DFT results

Li2ThN2 (space group P-3m1) was studied in r²SCAN, where its m_h* along the heaviest direction equals 0.92 m0, its energy separation to the next band at the valence band maximum equals 1.12 eV, its minimum CB to CB+1 separation ΔE_min around the CBM equals 1.45 eV and its smallest energy separation to the next band among states near the valence band maximum equals 0.78 eV.

Cd3ZnGe4O12 (space group R3) was studied in r²SCAN, where its m_h* along the heaviest direction equals 6.25 m0, its energy separation to the next band at the valence band maximum equals 0.16 eV, its minimum CB to CB+1 separation ΔE_min around the CBM equals 2.45 eV, its smallest energy separation to the next band among states near the valence band maximum equals 0.00 eV, its energy of the lowest opposite-spin conduction state above the conduction band minimum equals 0.00 eV and its depth of the highest opposite-spin valence state below the valence band maximum equals 0.00 eV.

B2SeS (space group #156) was studied in r²SCAN, where its m_h* along the heaviest direction equals 2.33 m0, its valence-band DOS effective mass equals 1.37 m0, its energy separation to the next band at the valence band maximum equals 0.72 eV, its smallest energy separation to the next band among states near the valence band maximum equals 0.66 eV and its limited DOS effective mass of electrons equals 3.15 m0.

Within r²SCAN, Cu2BeSiSe4 (space group I-4) is found to have a m_h* along the heaviest direction of 0.854 m0 and an energy separation to the next band at the valence band maximum of 0.18 eV.

BaTl2O4 (space group #62) was studied in r²SCAN, where its m_h* along the heaviest direction equals 4.17 m0, its energy separation to the next band at the valence band maximum equals 0.17 eV, its minimum CB to CB+1 separation ΔE_min around the CBM equals 1.41 eV, its smallest energy separation to the next band among states near the valence band maximum equals 0.00 eV, its energy of the lowest opposite-spin conduction state above the conduction band minimum equals 0.00 eV and its depth of the highest opposite-spin valence state below the valence band maximum equals 0.00 eV.

Within r2SCAN+rVV10, Bi2TlNaS4 (space group #12) is found to have a m_h* along the heaviest direction of 0.51 m0, an energy separation to the next band at the valence band maximum of 0.79 eV, a minimum CB to CB+1 separation ΔE_min around the CBM of 1.19 eV, a smallest energy separation to the next band among states near the valence band maximum of 0.65 eV and a largest effective mass of either carrier type along any direction of 0.67 m0.

HfSeS (space group #216) was studied in r2SCAN+rVV10, where its m_h* along the heaviest direction equals 0.71 m0, its energy separation to the next band at the valence band maximum equals 0.00 eV and its limited DOS effective mass of electrons equals 0.50 m0.

Within r²SCAN, CsMo2SbO8 (space group Pcc2) (remark: or more) is found to have a m_h* along the heaviest direction of 50 m0.

AlPS4 (space group #23) was studied in r²SCAN, where its m_h* along the heaviest direction equals 3.63 m0, its energy separation to the next band at the valence band maximum equals 0.92 eV, its minimum CB to CB+1 separation ΔE_min around the CBM equals 1.30 eV, its smallest energy separation to the next band among states near the valence band maximum equals 0.78 eV and its limited conduction-band density-of-states mass m_d from r²SCAN equals 1.08 m0.

Within r²SCAN, TaNbSe2Cl2 (space group Pmn21) is found to have a m_h* along the heaviest direction of 2.07 m0, a valence-band DOS effective mass of 1.30 m0, an energy separation to the next band at the valence band maximum of 0.70 eV and a smallest energy separation to the next band among states near the valence band maximum of 0.23 eV.

Within r²SCAN, CaLiSb (space group #62) is found to have a m_h* along the heaviest direction of 0.71 m0, an energy separation to the next band at the valence band maximum of 0.19 eV, a minimum CB to CB+1 separation ΔE_min around the CBM of 0.00 eV, a smallest energy separation to the next band among states near the valence band maximum of 0.12 eV, an energy of the lowest opposite-spin conduction state above the conduction band minimum of 0.00 eV and a depth of the highest opposite-spin valence state below the valence band maximum of 0.00 eV.

CdSnI4 (space group R-3m) was studied in r²SCAN, where its m_h* along the heaviest direction equals 1.42 m0, its energy separation to the next band at the valence band maximum equals 0.12 eV, its minimum CB to CB+1 separation ΔE_min around the CBM equals 0.01 eV, its smallest energy separation to the next band among states near the valence band maximum equals 0.00 eV and its mean in-plane m_e* (r²SCAN) equals 0.45 m0.

LiSbS2 (space group #92) was studied in r2SCAN+rVV10, where its m_h* along the heaviest direction equals 0.72 m0, its energy separation to the next band at the valence band maximum equals 0.28 eV, its minimum CB to CB+1 separation ΔE_min around the CBM equals 0.00 eV, its smallest energy separation to the next band among states near the valence band maximum equals 0.07 eV and its larger of the average electron and hole effective masses equals 0.36 m0.

BaTeO3 (space group #40) was studied in r²SCAN (remark: or more), where its m_h* along the heaviest direction equals 50 m0.

Within r2SCAN+rVV10, RhOCl (space group #59) is found to have a m_h* along the heaviest direction of 2.24 m0, an energy separation to the next band at the valence band maximum of 0.80 eV, a minimum CB to CB+1 separation ΔE_min around the CBM of 0.10 eV, a smallest energy separation to the next band among states near the valence band maximum of 0.57 eV, a smallest principal electron effective mass in the layer plane of 0.34 m0 and an in-plane m*_e,max/m*_e,min of 4.8.

LiCuHfS3 (space group Cmc21) was studied in r²SCAN (remark: or more), where its m_h* along the heaviest direction equals 50 m0.

CuKO (space group #62) was studied in a calculation of effective masses (r2SCAN on HSE06's structure, without spin-orbit coupling) (remark: or more), where its m_h* along the heaviest direction equals 50 m0.

Within a calculation of effective masses (r2SCAN on HSE06's structure, without spin-orbit coupling), Sn2Ac2RaGeO10 (space group #123) (remark: or more) is found to have a m_h* along the heaviest direction of 50 m0.

HfCuLiSe3 (space group #36) was studied in r²SCAN (remark: or more), where its m_h* along the heaviest direction equals 50 m0.

Within a calculation of effective masses (r2SCAN on HSE06's structure, without spin-orbit coupling), ScLuK2S4 (space group #164) (remark: or more) is found to have a m_h* along the heaviest direction of 50 m0.

BiAu2K (space group #129) was studied in r2SCAN+rVV10, where its m_h* along the heaviest direction equals 2.36 m0, its energy separation to the next band at the valence band maximum equals 0.34 eV, its minimum CB to CB+1 separation ΔE_min around the CBM equals 1.03 eV, its smallest energy separation to the next band among states near the valence band maximum equals 0.06 eV, its larger of the average electron and hole effective masses equals 0.99 m0 and its contrast between electron and hole directions equals 2.5.

GaTlSe2 (space group #140) was studied in r2SCAN+rVV10, where its m_h* along the heaviest direction equals 5.583 m0, its energy separation to the next band at the valence band maximum equals 0.77 eV, its larger of the average electron and hole effective masses equals 0.58 m0 and its contrast between electron and hole directions equals 17.6.

β-SbO2 (space group #15) was studied in r²SCAN, where its m_h* along the heaviest direction equals 6.35 m0, its energy separation to the next band at the valence band maximum equals 0.48 eV, its minimum CB to CB+1 separation ΔE_min around the CBM equals 1.18 eV and its smallest energy separation to the next band among states near the valence band maximum equals 0.37 eV.

NaGe3P3 (space group #26) was studied in r²SCAN, where its m_h* along the heaviest direction equals 1.70 m0, its energy separation to the next band at the valence band maximum equals 0.45 eV, its minimum CB to CB+1 separation ΔE_min around the CBM equals 0.58 eV, its smallest energy separation to the next band among states near the valence band maximum equals 0.00 eV, its energy of the lowest opposite-spin conduction state above the conduction band minimum equals 0.00 eV and its depth of the highest opposite-spin valence state below the valence band maximum equals 0.00 eV.

Zn4KAsP2 (space group #166) was studied in r²SCAN, where its m_h* along the heaviest direction equals 4.57 m0, its energy separation to the next band at the valence band maximum equals 0.00 eV, its minimum CB to CB+1 separation ΔE_min around the CBM equals 0.55 eV, its smallest energy separation to the next band among states near the valence band maximum equals 0.00 eV and its N_v*K* (electrons) equals 17.5.

Within r²SCAN, NbBiO4 (space group #15) is found to have a m_h* along the heaviest direction of 5.02 m0, an energy separation to the next band at the valence band maximum of 0.69 eV, a minimum CB to CB+1 separation ΔE_min around the CBM of 0.39 eV and a smallest energy separation to the next band among states near the valence band maximum of 0.24 eV.

Within r²SCAN, GaY2SbO7 (space group #74) is found to have a m_h* along the heaviest direction of 4.53 m0, an energy separation to the next band at the valence band maximum of 0.32 eV, a minimum CB to CB+1 separation ΔE_min around the CBM of 1.32 eV, a smallest energy separation to the next band among states near the valence band maximum of 0.20 eV, an energy of the lowest opposite-spin conduction state above the conduction band minimum of 0.00 eV and a depth of the highest opposite-spin valence state below the valence band maximum of 0.00 eV.

Within r²SCAN, InBO2 (space group #167) is found to have a m_h* along the heaviest direction of 2.13 m0, an energy separation to the next band at the valence band maximum of 0.64 eV, a minimum CB to CB+1 separation ΔE_min around the CBM of 0.00 eV, a smallest energy separation to the next band among states near the valence band maximum of 0.27 eV, an energy of the lowest opposite-spin conduction state above the conduction band minimum of 0.00 eV and a depth of the highest opposite-spin valence state below the valence band maximum of 0.00 eV.

Within r2SCAN+rVV10, α-Cs3Sb2Cl9 (space group #164) is found to have a m_h* along the heaviest direction of 1.45 m0, an energy separation to the next band at the valence band maximum of 2.18 eV, a minimum CB to CB+1 separation ΔE_min around the CBM of 0.00 eV, a smallest energy separation to the next band among states near the valence band maximum of 1.95 eV, a largest effective mass of either carrier type along any direction of 1.45 m0 and a heavier of the conduction- and valence-band DOS masses of 2.58 m0.

Within r²SCAN, inverse spinel SnMg2O4 (space group #74) (remark: or more) is found to have a m_h* along the heaviest direction of 50 m0.

YAlGeO5 (space group Pbam) was studied in r²SCAN, where its m_h* along the heaviest direction equals 18.46 m0, its energy separation to the next band at the valence band maximum equals 0.03 eV, its minimum CB to CB+1 separation ΔE_min around the CBM equals 0.46 eV, its smallest energy separation to the next band among states near the valence band maximum equals 0.00 eV, its energy of the lowest opposite-spin conduction state above the conduction band minimum equals 0.00 eV and its depth of the highest opposite-spin valence state below the valence band maximum equals 0.00 eV.

InSeBr (space group #156) was studied in r2SCAN+rVV10, where its m_h* along the heaviest direction equals 3.16 m0, its energy separation to the next band at the valence band maximum equals 0.00 eV, its minimum CB to CB+1 separation ΔE_min around the CBM equals 3.57 eV, its smallest energy separation to the next band among states near the valence band maximum equals 0.00 eV and its electron effective mass averaged in the layer plane equals 0.18 m0.